DFT results

Within B3LYP-D4/C-PCM with no outer waters, aqueous [Cu(C10H12N2O8)]²⁻ (distorted octahedral, doublet, ligand bound by 2 amine N and 4 carboxyl O; ligand, in any protonation state: ethylenediaminetetraacetate) is found to have a highest vibrational wavenumber in the harmonic approximation of 3115 cm⁻¹.

Within B3LYP-D4/C-PCM with no outer waters, the monocation [Cd(CH2N5)(H2O)5]⁺ in water solution (distorted octahedral, singlet, ligand bound by 1 ring N; ligand, in any protonation state: 5-aminotetrazolate) is found to have a highest vibrational wavenumber in the harmonic approximation of 3829 cm⁻¹.

aqueous [Ce(O2)(H2O)6]²⁺ (distorted dodecahedral, singlet, ligand bound by 2 O; ligand, in any protonation state: peroxide) was studied in B3LYP-D4/C-PCM with no outer waters (remark: a structure keeps a stray imaginary mode), where its highest vibrational wavenumber in the harmonic approximation equals 3829 cm⁻¹.

the water-solvated [MoCl2(OH)(H2O)3] complex (octahedral quartet, three unpaired electrons) was studied in B3LYP-D4/C-PCM with no outer waters, where its highest vibrational wavenumber in the harmonic approximation equals 3804 cm⁻¹.